Simulation summary

Task: estimate the DFT-PBEsol result for Ta3In (P4/mmm).
Answer: elastic constant C13 126.9 GPa, elastic constant C33 215.9 GPa, elastic constant C44 103.5 GPa, Poisson's ratio (Hill average) 0.296, longitudinal speed of sound in a polycrystal 4.306 km/s and transverse speed of sound in a polycrystal 2.316 km/s

Q: What does DFT-PBEsol give for Cu3VS3Se (R3m)?
A: The elastic constant C13 is 33.70 GPa, the elastic constant C33 is 76.72 GPa, the elastic constant C44 is 34.23 GPa, the Poisson's ratio (Hill average) is 0.258, the longitudinal speed of sound in a polycrystal is 4.332 km/s and the transverse speed of sound in a polycrystal is 2.476 km/s.

Q: What does DFT-PBEsol give for RbLaSe2 (P-3m1)?
A: The elastic constant C13 is 16.25 GPa, the elastic constant C33 is 60.11 GPa, the elastic constant C44 is 13.42 GPa, the Poisson's ratio (Hill average) is 0.281, the longitudinal speed of sound in a polycrystal is 3.426 km/s and the transverse speed of sound in a polycrystal is 1.892 km/s.

Task: estimate the LDA+U result for SrAg2O2 (I41/amd).
Answer: elastic constant C13 83.58 GPa, elastic constant C33 251.0 GPa, elastic constant C44 13.27 GPa and Poisson's ratio (Hill average) 0.379